Compound & Space group & Theory & Result \\
\hline
Fe$_2$Rh$_5$Zn & I4/mmm, tetragonal & r²SCAN & Fe 3d partial density of states at the Fermi level per eV per Fe atom 0.47; Rh 4d partial density of states at the Fermi level per eV per Rh atom 0.73; Zn 3d partial density of states at the Fermi level per eV per Zn atom 0.021 \\
ordered Cs$_{0.5}$Na$_{0.5}$N$_2$ & I4$_1$/amd, tetragonal & r²SCAN & mean atoms-in-molecules (AIM) basin volume for Cs 34.7 Å3; mean atoms-in-molecules (AIM) basin volume for Na 9.2 Å3; mean atoms-in-molecules (AIM) basin volume for N 17.7 Å3 \\
YGe$_2$ & Cmcm, orthorhombic & r²SCAN & closest Ge–Ge contact distance 2.50 Å; minimum yttrium–germanium bond distance d$_{min}$ 2.95 Å \\
Pd2PtAg5 & Pbam & r²SCAN & interband ε$_2$ averaged over 800–2500 nm 32 \\